| Crystal | Symmetry | Method | Result |
|---|---|---|---|
| Rb4AuH3 | Pmmm | r2SCAN+rVV10 | d_NN(Rb–H) 2.89 angstrom; d_NN(Rb–Au) 3.20 angstrom |
| perovskite TlCoF3 | - | r2SCAN+U shifted to the HSE06 gap | energy at which direct absorption first reaches 10 per micrometre 5.34 eV; direct-transition absorption coefficient α(589 nm) 0.00 per μm; ideal solar cell efficiency for a 0.5 μm thick absorber with direct absorption only 0.0 % |
| La2Pt6Al | P-3m1 | r2SCAN | La 5d projected DOS at the Fermi level (states/eV per La atom) 0.23; La 4f projected DOS at the Fermi level (states/eV per La atom) 0.027; Pt 5d projected DOS at the Fermi level (states/eV per Pt atom) 0.16; Al 3p projected DOS at the Fermi level (states/eV per Al atom) 0.22 |
| Mg5ZnIn8 | I-4 | r2SCAN | DOS at the Fermi level 0.41 per eV per atom |
| RhPt2 | Cmcm | r2SCAN | plasma frequency 7.37 eV; RMS Fermi velocity 4.90 ×10⁵ m/s; λ × ρ_0 5.23 ×10⁻¹⁶ Ω m²; min. plasma freq. 6.90 eV; largest intraband plasma frequency 7.81 eV; ρλ along the most favorable axis 4.74 ×10⁻¹⁶ Ω m² |
| FrSnSb | P63mc | r2SCAN+rVV10 | number of electrons in occupied 5p states per Sb atom 3.6; mean energy of the filled antimony 5p states measured from the valence band edge -2.54 eV |
| Bi3TiTaO9 | P21 | r2SCAN shifted to the HSE06 gap + spin-orbit coupling | refractive index in the long-wavelength limit 2.37; ε_inf 5.61; RI at 589 nm 2.45; long-wavelength birefringence 0.056; optical anisotropy Δn (589 nm) 0.065; Abbe number 22 |
| Rb2GdTmO4 | P-3m1 | r2SCAN shifted to the HSE06 gap | refractive index perpendicular to the c axis at 589 nm 1.89; index of refraction for c-polarized light (589 nm) 1.83 |
| NiPd2AuAl4 | R-3m | r2SCAN | volume per atom 14.1 Å3/atom |
| YRh4Sn | F-43m | r2SCAN | volume per atom 17.0 Å3/atom |
| Y8Si3PTe4 | R-3m | r2SCAN+rVV10 | G-modulus 46.4 GPa; elastic modulus 114 GPa; lateral contraction ratio ν 0.23; calculated density 5.16 g/cm^3; bulk modulus −V(∂P/∂V) 69.5 GPa; universal elastic anisotropy (A_U) 0.64 |
| C21H15FO2 | P21 | r2SCAN+rVV10 shifted to the HSE06 gap | energy at which direct absorption first reaches 1 per micrometre 3.90 eV; calculated absorption onset energy minus bandgap 0.02 eV; energy at which direct absorption first reaches 10 per micrometre 3.94 eV; direct-transition absorption coefficient α(589 nm) 0.00 per μm; ideal solar cell efficiency for a 0.5 μm thick absorber with direct absorption only 0.1 % |